Calculated properties

Formula  Method  Remark  Result
Ba2OTe(001) on Cu2ZnSiTe4(110)  r2SCAN+rVV10  -  work of separation 0.49 J m⁻²; shortest nearest-neighbour distance across the interface 2.54 Å; interfacial dipole -1.37 eV
α-Ga2O3(11-20) covered by ScB12  r2SCAN with HSE06 band edges  this method failed its lab check  n-type Schottky barrier -0.05 eV; p-type Schottky barrier 4.67 eV
interface of β-AlGaO3 with β-(AlxGa1−x)2O3 (x = 0.375), pseudomorphic on β-Ga2O3(−201)  a dielectric-dependent hybrid+SOC  this method failed a lab check: barrier for holes  E_v(first layer) - E_v(second layer) -0.062 eV
a-SiO2/mostly crystalline HfO2 interface with a 50/50 Al/Ta mixed-oxide layer at 10.9×10¹⁴ cations per cm²  DFT (r2SCAN)  a learned potential made the glass; this method failed its lab check  ΔV_th 0.024 V; thickness added by the inserted layer 3.948 Å; (E − E_crystalline oxide) per cation 0.276 eV